Computed values

clean (0001) face of Al2O3 in the alpha phase, C atom (bonded to 2 H, N and C; 3.3 Å above the adsorbate-free surface's top heavy atom; one of 2 alike) of intact adsorbed Ta(NtBu)(NEt2)3, surface coverage 0.73 nm⁻² | HSE06 ΔSCF on r2SCAN+rVV10 geometries (remark: not checked against measurements; partly dissociated, with a bond stretched by over 18%) | core-level C 1s binding-energy shift (relative to C bonded to 2 H, N and C in gaseous Ta(NtBu)(NEt2)3, a mean over 6 such atoms) -0.08 eV
C diffusion in bulk Rh | RPBE+D4 (remark: the same calculation in r2SCAN missed its lab check) | substitutional C energy relative to the most stable C site there 2.13 eV | interstitial C energy relative to the most stable C site there 0.00 eV
Al (aluminum) [Fm-3m], vacancy-trapped iodine, I in 12-fold Al coordination | r2SCAN+rVV10 on rescaled r2SCAN geometries (remark: not checked against measurements; the small cell strains the interstitial, raising its energy) | binding energy of interstitial iodine to the vacancy excluding ZPE (positive for attraction) 4.14 eV | vacancy trap binding energy for the iodine interstitial (attraction positive, r2SCAN ZPVE included) 4.14 eV
alpha-quartz SiO2 [P3221], Ge on Si's site next to interstitial Na, charge 0, spin 1/2, about C1 symmetry, nucleus: Si with 4 O at 1.60 to 1.63 Å, 3.06 Å from the atom with the most spin | PBEsol on HSE06 geometries (remark: this charge is never the stable one; the isotropic part lacks core polarization) | ²⁹Si isotropic hyperfine coupling constant 4.87 MHz | ²⁹Si anisotropic HFCC A_aniso (A∥ = A_iso + 2A_aniso) -0.78 MHz
ZrSiO4 (zirconium orthosilicate) [I41/amd], rhodium at the zirconium position | DD-RSH-CAM (remark: less sure for a partly filled d or f shell; the carriers may be the host's own; a charge may not be stable) | ε(2−/3−) − Ev 6.69 eV | Ec − ε(2−/3−) 1.31 eV
m-hafnium dioxide, niobium at the hafnium position neighboring silicon at the hafnium position, M_tot = 1 μ_B at q = +2, M_tot = 0 μ_B at q = +1 | DD-r2SCAN (remark: the same atoms are lower as another defect; the host itself traps this carrier about as well) | ε(2+/+) − Ev 0.93 eV | Ec − ε(2+/+) 5.65 eV
amorphous indium gallium zinc oxide with an atomic ratio of In:Ga:Zn = 2:3:1, In atom (bonded to 4 O and 1 H; to 5 O without the defect; 2.20 Å from the defect) at an O vacancy holding one H (charge -1; as H on metal; the missing O was bonded to 3 In and 1 Ga; nearest metals Ga at 2.0 Å, In at 2.3 Å, In at 2.3 Å, In at 2.4 Å and Ga at 2.8 Å) | HSE06 on r2SCAN geometries (remark: such values missed their lab check, which had only other elements; a learned potential made the glass; it may ionize in a larger cell; metals trap two of the electrons, and in HSE06 such forms are almost never as stable as charge +1; includes a lasting rearrangement of the glass) | ¹¹⁵In NQCC (C_Q) -97 MHz
OOH adsorbed on Mo(110) precovered with 4.5 N(CH3)2 per nm², 1.12 nm² cell | rev-vdW-DF2 | nearest-neighbour O_ads–Mo_surf distance 2.25 Å | d_O–O of the adsorbed species 1.46 Å | d(O–H) in the adsorbate 1.04 Å
clean ZnO(10-10) (wurtzite), reaction ZnEt* → Zn* + Et* (further dissociation; following ZnEt2 → ZnEt* + Et*; the grafted Zn is bonded to one O of the surface), 1.34 nm² surface cell | RPBE//r2SCAN+rVV10 (remark: not checked against measurements; a lower path may exist) | activation energy 1.93 eV | reverse activation energy 0.15 eV
BAs (F-43m) with 6.25% of the As atoms replaced by S (2.3×10²¹ cm⁻³), periodic dopants in charge state q = 0, undoped lattice parameters from r2SCAN, w/o SOC | HSE06 on r2SCAN geometries (remark: not checked against measurements; the Fermi level is uncertain) | penetration of the Fermi level into the conduction band 0.434 eV
third transition state in the aqueous cleavage of the Si-N bond of Si(NHSiH3)2(OH)-NHSiH3 (a cluster model of silicon nitride) by F⁻ with NH4⁺, 3 further explicit waters, etchant at 1 mol/L, its parts already together, associative path; at this point: Si-N breaks | B3LYP-D4/C-PCM | Si(central)–N(leaving) bond length 2.615 Å | magnitude of the imaginary frequency ν‡ 85 cm-1
gas-phase TS for protolytic formation of HfF2I2 from HfF3I and HI with release of HF, along the singlet reaction coordinate | ωB97X-D3(BJ) | H-F distance (forming bond) 1.28 Å | forming-bond H-F Mayer BO 0.30